DFT results

a-InGaZnO4 model prepared by cooling at 3 K/ps, Ga atom (with a share of the trapped electrons; neighbours O at 1.87, 1.87 and 1.98 Å; nearest metal In at 2.60 Å; 1.51 Å from the defect) at an O vacancy holding one H (charge -1; as H on metal; the missing O was bonded to 2 In and 1 Ga; nearest metals Ga at 1.5 Å, In at 1.8 Å, In at 2.3 Å, Zn at 3.1 Å and Zn at 3.2 Å) by LAK on r²SCAN geometries (remark: such values missed their lab check; a learned potential made the glass; it may ionize in a larger cell; metals trap two of the electrons, and in HSE06 such forms are almost never as stable as charge +1; the sign means little, as η is near 1) => quadrupole coupling C_Q of ⁷¹Ga -23.0 MHz, field-gradient asymmetry η 0.89
a-In–Ga–Zn–O with cation ratio In:Ga:Zn = 4:2:3, Ga atom (bonded to 4 O at 1.80 to 1.89 Å) (the higher in coupling of 2 such), melt-quench model no. 2, without defects by r²SCAN with semicore states (remark: such values missed their lab check; a learned potential made the glass) => quadrupole coupling C_Q of ⁷¹Ga 17.9 MHz
a-In-Ga-O (cation ratio In:Ga = 3:1), Ga atom (bonded to 4 O at 1.81 to 1.91 Å) (the lower in coupling of 2 such), melt-quench model no. 2, without defects by r²SCAN with semicore states (remark: such values missed their lab check; a learned potential made the glass) => quadrupole coupling C_Q of ⁷¹Ga 14.2 MHz
amorphous Ga2O3, Ga atom (bonded to 4 O; 2.33 Å from the defect) at an O vacancy (charge +2; the missing O was bonded to 3 Ga; nearest metals Ga at 1.9 Å, Ga at 2.1 Å, Ga at 2.3 Å, Ga at 3.0 Å and Ga at 3.1 Å) by DFT (r2SCAN) (remark: such values missed their lab check; a learned potential made the glass; includes a lasting rearrangement of the glass) => quadrupole coupling C_Q of ⁷¹Ga 29.4 MHz, field-gradient asymmetry η 0.65
amorphous In-Ga-Zn oxide (In:Ga:Zn = 3:1:1), Ga atom (bonded to 4 O at 1.82 to 1.85 Å), defect-free, quenched sample 4 by r²SCAN with semicore states (remark: such values missed their lab check; a learned potential made the glass) => quadrupole coupling C_Q of ⁷¹Ga 11.7 MHz
a-In–Ga–Zn–O with cation ratio In:Ga:Zn = 1:4:1, Ga atom (bonded to 5 O; 2.39 Å from the defect) at an O vacancy holding two H (charge 0; as two H on metals; the missing O was bonded to 3 Ga; nearest metals Ga at 1.8 Å, Ga at 2.0 Å, Ga at 2.4 Å, Ga at 2.8 Å and Zn at 3.2 Å) by HSE06 on r²SCAN geometries (remark: such values missed their lab check; a learned potential made the glass) => quadrupole coupling C_Q of ⁷¹Ga 21.3 MHz
amorphous In-Ga-Zn oxide (In:Ga:Zn = 2:1:1), Ga atom (with a share of the trapped electrons; neighbours O at 1.85, 1.87 and 1.90 Å; nearest metal In at 2.80 Å; 1.52 Å from the defect) at an O vacancy holding one H (charge -1; as H on metal; the missing O was bonded to 2 In and 1 Ga; nearest metals Ga at 1.5 Å, In at 1.7 Å, In at 2.3 Å, Ga at 3.8 Å and In at 3.9 Å) by DFT (r2SCAN) (remark: such values missed their lab check; a learned potential made the glass; metals trap two of the electrons, and in HSE06 such forms are almost never as stable as charge +1) => quadrupole coupling C_Q of ⁷¹Ga -8.4 MHz, field-gradient asymmetry η 0.71
a-In–Ga–Zn–O with cation ratio In:Ga:Zn = 4:1:1, Ga atom (bonded to 5 O; 3.35 Å from the defect) at interstitial H (charge -1; as H on metal; nearest metals In at 1.8 Å, Zn at 2.1 Å, In at 2.6 Å, Zn at 2.8 Å and In at 3.0 Å) by DFT (r2SCAN) (remark: such values missed their lab check; a learned potential made the glass; usually not the lowest form at this charge) => quadrupole coupling C_Q of ⁷¹Ga 23.3 MHz, field-gradient asymmetry η 0.61
a-In–Ga–Zn–O with cation ratio In:Ga:Zn = 2:1:2, Ga atom (bonded to 4 O; 3.34 Å from the defect) at an O vacancy holding one H (charge +1; as H on metal; the missing O was bonded to 3 In; nearest metals In at 2.1 Å, In at 2.1 Å, In at 2.6 Å, In at 3.3 Å and Zn at 3.5 Å) by HSE06 on r²SCAN geometries (remark: such values missed their lab check; a learned potential made the glass) => quadrupole coupling C_Q of ⁷¹Ga -19.5 MHz
a-In–Ga–Zn–O with cation ratio In:Ga:Zn = 10:1:1, Ga atom (bonded to 4 O; to 5 O without the defect; 3.60 Å from the defect) at interstitial H (charge -1; as a hydroxyl; nearest metals Ga at 2.4 Å, In at 2.4 Å, Zn at 2.6 Å, In at 2.8 Å and In at 3.1 Å) by DFT (r2SCAN) (remark: such values missed their lab check; a learned potential made the glass; metals trap two of the electrons, and in HSE06 such forms are almost never as stable as charge +1; includes a lasting rearrangement of the glass) => quadrupole coupling C_Q of ⁷¹Ga 22.4 MHz, field-gradient asymmetry η 0.81
a-In-Ga-O (cation ratio In:Ga = 1:1), Ga atom (bonded to 4 O; 3.29 Å from the defect) at an O vacancy holding one H (charge -1; as H on metal; the missing O was bonded to 2 In and 1 Ga; nearest metals Ga at 1.7 Å, In at 2.3 Å, In at 2.4 Å, Ga at 3.1 Å and In at 3.2 Å) by LAK on r²SCAN geometries (remark: such values missed their lab check; a learned potential made the glass; metals trap two of the electrons, and in HSE06 such forms are almost never as stable as charge +1) => quadrupole coupling C_Q of ⁷¹Ga 15.7 MHz
a-In–Ga–Zn–O with cation ratio In:Ga:Zn = 1:3:2, Ga atom (bonded to 4 O; 3.24 Å from the defect) at interstitial H (charge +1; as a hydroxyl; nearest metals Ga at 2.3 Å, Zn at 2.4 Å, Zn at 2.7 Å, Zn at 2.7 Å and Ga at 3.2 Å) by DFT (r2SCAN) (remark: such values missed their lab check; a learned potential made the glass) => quadrupole coupling C_Q of ⁷¹Ga 31.7 MHz, field-gradient asymmetry η 0.13
amorphous Ga-Zn oxide (Ga:Zn = 2:1), Ga atom (bonded to 4 O; 3.40 Å from the defect) (the higher in coupling of 2 such) at an O vacancy holding two H (charge 0; as two H on metals; the missing O was bonded to 3 Ga; nearest metals Ga at 1.9 Å, Ga at 2.0 Å, Ga at 2.4 Å, Ga at 3.3 Å and Ga at 3.4 Å) by HSE06 on r²SCAN geometries (remark: such values missed their lab check; a learned potential made the glass) => quadrupole coupling C_Q of ⁷¹Ga 11.5 MHz
a-In–Ga–Zn–O with cation ratio In:Ga:Zn = 2:1:3, Ga atom (bonded to 5 O at 1.87 to 2.08 Å), melt-quench model no. 1, without defects by LAK on r²SCAN geometries (remark: such values missed their lab check; a learned potential made the glass) => quadrupole coupling C_Q of ⁷¹Ga -10.8 MHz
amorphous In-Ga-Zn oxide (In:Ga:Zn = 1:1:4), Ga atom (bonded to 4 O; 3.70 Å from the defect) at an O vacancy holding one H (charge +1; as H on metal; the missing O was bonded to 1 In, 1 Ga and 1 Zn; nearest metals In at 1.8 Å, Zn at 2.5 Å, Ga at 2.6 Å, In at 3.2 Å and Zn at 3.4 Å) by LAK on r²SCAN geometries (remark: such values missed their lab check; a learned potential made the glass) => quadrupole coupling C_Q of ⁷¹Ga 8.3 MHz
a-In–Ga–Zn–O with cation ratio In:Ga:Zn = 1:2:1, Ga atom (bonded to 4 O; 3.41 Å from the defect) at an O vacancy holding one H (charge +1; as H on metal; the missing O was bonded to 1 In and 2 Ga; nearest metals Ga at 1.8 Å, In at 1.9 Å, Ga at 2.2 Å, Ga at 3.6 Å and Ga at 3.7 Å) by DFT (r2SCAN) (remark: such values missed their lab check; a learned potential made the glass; includes a lasting rearrangement of the glass) => quadrupole coupling C_Q of ⁷¹Ga 16.8 MHz, field-gradient asymmetry η 0.43
a-In–Ga–Zn–O with cation ratio In:Ga:Zn = 2:2:1, Ga atom (bonded to 4 O; 3.98 Å from the defect) at interstitial H (charge -1; as H on metal; nearest metals In at 1.9 Å, In at 2.0 Å, Ga at 2.6 Å, Ga at 3.1 Å and In at 3.1 Å) by DFT (r2SCAN) (remark: such values missed their lab check; a learned potential made the glass; usually not the lowest form at this charge) => quadrupole coupling C_Q of ⁷¹Ga -12.9 MHz, field-gradient asymmetry η 0.53
amorphous In-Ga oxide (In:Ga = 1:5), Ga atom (bonded to 5 O at 1.83 to 2.04 Å), defect-free, quenched sample 1 by DFT (r2SCAN) (remark: such values missed their lab check; a learned potential made the glass) => quadrupole coupling C_Q of ⁷¹Ga -25.0 MHz, field-gradient asymmetry η 0.51
a-Ga-Zn-O (cation ratio Ga:Zn = 5:1), Ga atom (bonded to 5 O; 3.90 Å from the defect) at interstitial H (charge -1; as H on metal; nearest metals Ga at 1.5 Å, Ga at 1.8 Å, Ga at 3.0 Å, Ga at 3.1 Å and Ga at 3.2 Å) by DFT (r2SCAN) (remark: such values missed their lab check; a learned potential made the glass; usually not the lowest form at this charge) => quadrupole coupling C_Q of ⁷¹Ga 13.4 MHz, field-gradient asymmetry η 0.57
a-In–Ga–Zn–O with cation ratio In:Ga:Zn = 3:2:1, Ga atom (bonded to 4 O; 2.73 Å from the defect) at an O vacancy holding one H (charge +1; as H on metal; the missing O was bonded to 3 In and 1 Ga; nearest metals In at 1.9 Å, In at 2.2 Å, In at 2.6 Å, Ga at 2.7 Å and In at 3.8 Å) by DFT (r2SCAN) (remark: such values missed their lab check; a learned potential made the glass; the sign means little, as η is near 1) => quadrupole coupling C_Q of ⁷¹Ga -24.9 MHz, field-gradient asymmetry η 0.94
amorphous In-Ga-Zn oxide (In:Ga:Zn = 2:3:1), Ga atom (bonded to 4 O; to 5 O without the defect; 3.26 Å from the defect) at interstitial H (charge +1; as a hydroxyl; nearest metals Ga at 2.6 Å, Zn at 2.6 Å, Ga at 2.6 Å, Ga at 2.9 Å and Ga at 3.3 Å) by HSE06 on r²SCAN geometries (remark: such values missed their lab check; a learned potential made the glass) => quadrupole coupling C_Q of ⁷¹Ga 17.6 MHz